According to DFT-r2SCAN, the 197Au Mössbauer spectrum of Au2GaBi [C2/m] has an Au quadrupole splitting of 0.64 mm/s, a principal component of the electric field gradient at the gold site of 5.97 ×10²¹ V/m² and an asymmetry parameter of the electric field gradient at Au of 0.24.

According to DFT-r2SCAN, the 193Ir Mössbauer spectrum of Y4IrPd3 [P4/mmm] has an Ir quadrupole splitting of 0.23 mm/s.